At the DFT-HSE06 level, the (101) facet of LaRhAsF (P4/nmm) (7.3 Å thick) (remark: doubtful: it includes the strain energy of another functional's geometry) shows a surface energy σ of 1.0 J m⁻².